Q: What does HSE06 hybrid DFT give for MnCuGa(10-10) (P-62m) (thickness t = 14.1 Å) (remark: doubtful: it includes the strain energy of another functional's geometry)?
A: The surface energy is 1.13 J/m².

Q: What does DFT (PBEsol) give for MnRh2Al3(110) (P4/mmm) (thickness t = 8.3 Å)?
A: The surface energy is 2.07 J/m².

Task: estimate the DFT (PBEsol) result for BaAgSn(100) (P4/nmm) (thickness t = 9.7 Å).
Answer: surface energy 0.64 J/m²

Q: What does DFT (PBEsol) give for Mg5Y(10-10) (R32) (thickness t = 4.8 Å)?
A: The surface energy is 0.80 J/m².

Q: What does HSE06 hybrid DFT give for the (101) surface of MoCuAl4 (P4/mmm) (16.9 Å film) (remark: doubtful: it includes the strain energy of another functional's geometry)?
A: The surface energy is 1.40 J/m².

Task: estimate the HISS result for the (101) surface of CrSi (P4/nmm) (10.3 Å film) (remark: doubtful: it includes the strain energy of another functional's geometry).
Answer: surface energy 3.22 J/m²

Task: estimate the DFT-LDA result for the (100) surface of Zr2Co2Sn (P4/mbm) (3.5 Å film) (remark: doubtful: it includes the strain energy of another functional's geometry).
Answer: surface energy 2.02 J/m²

Task: estimate the HSE06 hybrid DFT result for MgYAl(10-10) (P-62m) (thickness t = 12.6 Å) (remark: doubtful: it includes the strain energy of another functional's geometry).
Answer: surface energy 1.45 J/m²

Q: What does r2SCAN meta-GGA give for the (100) surface of VIr8Ni2 (C2/m) (19.5 Å film)?
A: The surface energy is 2.76 J/m².

Task: estimate the r2SCAN meta-GGA result for Mg3Pd3Ga2(110) (Cmcm) (thickness t = 7.7 Å).
Answer: surface energy 1.12 J/m²

Task: estimate the r2SCAN meta-GGA result for the (100) surface of CaPdBi (Pnma) (7.4 Å film).
Answer: surface energy 0.88 J/m²

Q: What does DFT-LDA give for Mg4In3(0001) (P6_3/m) (thickness t = 13.2 Å) (remark: doubtful: it includes the strain energy of another functional's geometry)?
A: The surface energy is 0.59 J/m².

Task: estimate the HSE06 hybrid DFT result for La2Pd6B(0001) (P-3m1) (thickness t = 21.2 Å) (remark: doubtful: it includes the strain energy of another functional's geometry).
Answer: surface energy 0.90 J/m²

Task: estimate the BLYP result for TiMnSb(100) (P4/nmm) (thickness t = 8.1 Å) (remark: doubtful: it includes the strain energy of another functional's geometry).
Answer: surface energy 1.00 J/m²

Task: estimate the DFT (PBEsol) result for the (001) surface of AlSiP3 (Pnma) (9.1 Å film).
Answer: surface energy 0.80 J/m²

Q: What does HSE06 hybrid DFT give for InGa4Sb5(100) (Imm2) (thickness t = 4.4 Å) (remark: doubtful: it includes the strain energy of another functional's geometry)?
A: The surface energy is 0.40 J/m².